First-principles data

TM gives the (100) surface of NbZrN [P4/nmm, No. 129] (6.6 Å film) a mean density of states in a window of roughly ±0.2 eV centred on EF of 0.734 states/eV per atom.
r2SCAN+SOC predicts that the (101) surface of Ti3Pd4 [I4/mmm] (9.6 Å film) (remark: doubtful: it includes the strain energy of another functional's geometry) has a surface energy of 2.02 J m⁻².
HISS predicts that the (101̄0) surface of Sr₇Ba₂ [P3̄m1, No. 164] (11.6 Å film) has a mean density of states in a window of roughly ±0.2 eV centred on EF of 1.403 states/eV per atom.
LDA predicts that a 2D sheet of HfSe₃ has a computed largest gap near EF of 0.560 eV and a computed HOMO-LUMO gap of 0.560 eV.
r²SCAN predicts that a 2D sheet of Pt₂VSSe₅ [Cm, No. 8] (2 layers) (remark: doubtful) has an ionization potential of 5.51 eV.
r²SCAN gives AgNi₃Co₄ [P2/m, No. 10] a mean density of states in a window of roughly ±0.4 eV centred on EF of 0.896 states/eV per atom, a spin polarisation near the Fermi level of -69.92 % and a maximum atom-resolved spin moment of 2.034 Bohr magnetons.
HSE06 predicts that the (001) surface of V5Al2 [C2/m] (6.6 Å film) has a work function φ of 3.42 eV.
r2SCAN+rVV10 gives the (010) surface of double perovskite MnCoY₂O₆ (5.6 Å film) a maximum atom-resolved spin moment of 3.200 Bohr magnetons.